Computed values

## AlP (F-43m), Al-site Cu in the core of the 30° Al-core Shockley partial, Burgers vector 1/6⟨112⟩, line along ⟨110⟩, glide plane (111), core structure: glide set, with its core atoms paired along the line, one defect per 15.5 Å of line
r2SCAN results
remark: not checked against measurements
(+1/0) transition level above the bulk valence band maximum for the defect in bulk material: 0.10 eV
(0/-1) transition level above the bulk valence band maximum for the defect in bulk material: 0.54 eV
(-1/-2) transition level above the bulk valence band maximum for the defect in bulk material: 1.17 eV

## Si (Fd-3m), Cu interstitial at the vacancy-type Frank partial, Burgers vector 1/3⟨111⟩, line along ⟨110⟩, fault plane (111), core structure: 5/7 ring, with every atom fourfold, one defect per 15.4 Å of line
r2SCAN results
remark: not checked against measurements
core-site defect level (+1/0) above bulk E_v: 0.35 eV
(+1/0) transition level above the bulk valence band maximum for the defect in bulk material: 0.66 eV

## C (Fd-3m), O_C at a 60-degree perfect dislocation, Burgers vector 1/2⟨110⟩, line along ⟨110⟩, glide plane (111), core structure: glide set, with a 5/7 ring and its core atoms paired along the line, one defect per 10.1 Å of line
HSE06 on r2SCAN geometries results
remark: not checked against measurements
(0/-1) transition level above the bulk valence band maximum for the defect in bulk material: 4.11 eV
(-1/-2) transition level above the bulk valence band maximum for the defect in bulk material: 5.13 eV

## GaN (P63mc), F replacing N at a screw-type threading dislocation with a c-type Burgers vector, Burgers vector b = [0001], ξ ∥ [0001], most stable core structure found, defect spacing of 10.4 Å along the dislocation line
r2SCAN results
remark: not checked against measurements
core-site defect level (+1/0) above bulk E_v: 1.10 eV
(+2/0) transition level above the bulk valence band maximum for the defect in bulk material: 2.10 eV